Simulation summary

| Formula | Symmetry | Case | Theory | Remark | Result |
|---|---|---|---|---|---|
| CoNi2CuAl4 | R-3m | neutral Cu vacancy, 32-atom cell, from the pure elements | LDA | doubtful: it includes the strain energy of another functional's geometry | formation energy 0.32 eV |
| LaAuZn<sub>2</sub>In | No. 119 | - | r2SCAN | - | theoretical electronic band gap 0.00 eV |
| Sc<sub>2</sub>Pt<sub>2</sub>Ga<sub>3</sub>Al | No. 8 | - | PBEsol | - | average DOS within approximately ±0.2 eV of the Fermi level 0.381 states/eV per atom; Voigt–Reuss–Hill shear modulus 57.80 GPa; Hill Young's modulus E<sub>H</sub> 150.8 GPa; ν<sub>VRH</sub> 0.305; aggregate compressional wave velocity V<sub>P</sub> 4.806 km/s; transverse acoustic velocity v<sub>T</sub> in polycrystalline form 2.547 km/s |
| VNi<sub>14</sub>Ge | No. 123 | neutral O interstitial (O<sub>i</sub>), 32-atom supercell, referenced to the pure elements | PBEsol | - | formation energy 0.20 eV |
| RbSrCl₃ | Pnma, orthorhombic | - | PBEsol | - | Voigt–Reuss–Hill shear modulus 8.26 GPa; Hill Young's modulus E<sub>H</sub> 21.96 GPa; ν<sub>VRH</sub> 0.330; aggregate compressional wave velocity V<sub>P</sub> 3.376 km/s; transverse acoustic velocity v<sub>T</sub> in polycrystalline form 1.702 km/s |
| Ru<sub>2</sub>Rh<sub>3</sub>Pt<sub>4</sub>(100) surface | No. 12 | 16.4 Å thick | HSEsol | doubtful: it includes the strain energy of another functional's geometry | surface formation energy 3.28 J/m² |
| HfTi<sub>2</sub>V<sub>2</sub>N<sub>5</sub>(110) surface | No. 139 | 8.5 Å thick | r2SCAN | - | surface formation energy 1.30 J/m² |
| Ru2Al3 | I4/mmm | - | r2SCAN-L | - | average DOS within approximately ±0.4 eV of the Fermi level 0.318 states/eV per atom |
| MgBiS<sub>2</sub>Br(100) surface | No. 12 | 18.9 Å thick | vdW-DF-C09 | doubtful: it includes the strain energy of another functional's geometry | surface formation energy 0.65 J/m² |
| MgSiPAs | No. 24 | - | HSE06 | - | theoretical maximum bandgap in the neighbourhood of the Fermi energy 1.911 eV; theoretical HOMO-LUMO energy gap ΔE<sub>HL</sub> 1.911 eV |
| Sc<sub>3</sub>Rh<sub>2</sub>In<sub>3</sub>(10-10) surface | No. 189 | 19.2 Å thick | rMS-RPBEl | doubtful: it includes the strain energy of another functional's geometry | surface formation energy 1.53 J/m² |
| Al<sub>3</sub>B<sub>3</sub>N<sub>3</sub>SbP<sub>2</sub> | No. 157 | - | MACE-MPA-0 (machine-learned potential) | - | Voigt–Reuss–Hill shear modulus 55.02 GPa; Hill Young's modulus E<sub>H</sub> 139.6 GPa; frequency of the highest optical mode at Γ in the computed cell 654.1 cm⁻¹; energy relative to the composition-weighted average of AlBNP and AlBNSb in their P3m1 forms 16.97 meV per atom; ν<sub>VRH</sub> 0.269; aggregate compressional wave velocity V<sub>P</sub> 6.872 km/s |
| Ti<sub>3</sub>VC<sub>3</sub> | No. 63 | - | PET-MAD-S 1.6 (machine-learned potential) | - | Voigt–Reuss–Hill shear modulus 119.4 GPa; Hill Young's modulus E<sub>H</sub> 291.9 GPa; ν<sub>VRH</sub> 0.222; aggregate compressional wave velocity V<sub>P</sub> 8.252 km/s; transverse acoustic velocity v<sub>T</sub> in polycrystalline form 4.932 km/s; Debye temperature Θ<sub>D</sub> from the average sound velocity 727.5 K |
| TaNb<sub>4</sub>CN<sub>4</sub> | No. 107 | neutral Nb vacancy defect (Vac<sub>Nb</sub>) (site 1 of 4), supercell size: 50 atoms | PBEsol | doubtful: the average over energy may be far from the value at the Fermi level itself, and can even change the other way | average DOS within approximately ±0.4 eV of the Fermi level 0.383 states/eV per atom |
| Y<sub>2</sub>ScGa<sub>6</sub> | No. 191 | - | PBEsol | - | lattice parameter a 7.315 Å; length of lattice vector c 3.704 Å; ρ<sub>calc</sub> 6.204 g/cm3; mean nearest-neighbour (NN) spacing 2.632 Å; shortest interatomic distance d<sub>min</sub> 2.417 Å |
| Sr3RhN3 | P63/m | - | CHGNet 0.3.0 (machine-learned potential) | - | mean atomic volume 19.6 A^3/atom |